DFT results

Crystal  Space group  Method  Result
CdAl₄SbP₃Se  Pm, No. 6  DFT-HSE06  average nearest-neighbor distance around P (CN = 4) 2.412 Å
CuGa₃AsPTe₂  I2₁2₁2₁, No. 24  DFT-HSE06  average nearest-neighbor distance around P (CN = 4) 2.407 Å
LiCuIn₄AsPS₄  Pmn2₁, No. 31  DFT-r2SCAN  average nearest-neighbor distance around P (CN = 4) 2.539 Å
Ga6P5Sb  Cm  DFT-HSE06  average nearest-neighbor distance around P (CN = 4) 2.363 Å
LaRuIrAsP  C222₁, No. 20  DFT-r2SCAN  average nearest-neighbor distance around P (CN = 4) 2.317 Å
GaAl₃As₂P₂  Pm, No. 6  DFT-r2SCAN  average nearest-neighbor distance around P (CN = 4) 2.378 Å
Al₆SbPAs₄  Cm, No. 8  DFT-PBEsol  average nearest-neighbor distance around P (CN = 4) 2.400 Å; average nearest-neighbor distance around Sb (CN = 4) 2.618 Å
Ag₂In₄AsPTe₄  C222, No. 21  DFT-r2SCAN  average nearest-neighbor distance around P (CN = 4) 2.599 Å
Ba₂Mn₂Rh₂As₃P  C2, No. 5  DFT-PBEsol  average nearest-neighbor distance around P (CN = 4) 2.257 Å; average nearest-neighbor distance around As (CN = 4) 2.379 Å
Th₂PAsO  P2/m, No. 10  DFT-PBEsol  average nearest-neighbor distance around P (CN = 4) 2.731 Å
Al₅As₂P₂Sb  Imm2, No. 44  DFT-r2SCAN  average nearest-neighbor distance around P (CN = 4) 2.395 Å